First-principles data

When CdMnSeTe (Cm) is calculated with SevenNet-l3i5 (machine-learned potential), the bulk modulus is 42 GPa.
When MnTaP2 (P-3m1) (on the lattice of MnVP2) is calculated with PBE, the mean distance to the nearest neighbour is 2.318 Å and the mean distance from the Ta site to its 6 nearest neighbours is 2.479 Å.
When α-tin(II) selenide (biaxially strained by +2.4% in the (100) plane, cell otherwise fixed) is calculated with GLLB-SC, the hole mass (harmonic mean over directions) is 0.344 m_e. In the lab, unstrained SnSe (orthorhombic, Pnma) shows a hole mass of 0.15 m_e (density-of-states).
When the zirconium titanium nitride ZrTi₂N₃ (P-3m1) is calculated with PBE, the density of states within about 0.2 eV of the Fermi level is 0.375 states/eV per atom, the Drude plasma energy (mean over directions) is 6.802 eV, the Drude plasma energy (in the basal plane) is 6.642 eV, the Drude plasma energy (along c) is 7.112 eV, the resistivity times mean free path, ρλ (mean over directions) is 7.673 10⁻¹⁶ Ω m² and the resistivity times mean free path, ρλ (in the basal plane) is 7.896 10⁻¹⁶ Ω m².
We ran PBE+U on Cd2Cr2MnO8 (Cm) and found that its largest spin moment on one atom is 4.550 μB.
When the lead bismuth tantalum sulfide Pb₂BiTaS₆ (C2/m) is calculated with PBE, the lattice constant a is 12.06 Å, the lattice constant b is 7.108 Å, the lattice constant c is 7.218 Å, the density is 6.489 g/cm³, the mean distance to the nearest neighbour is 2.577 Å and the β of the conventional cell is 124.5 °.
We ran MACE-MPA-0 (machine-learned potential) on Pd3Co5Si8 (Cm) (+1% uniaxial strain along [100]) and found that its volume is 13 Å³/atom.
When a sheet of Mn2PSbS6 is calculated with PBE (remark: doubtful), the ionization potential is 4.9 eV.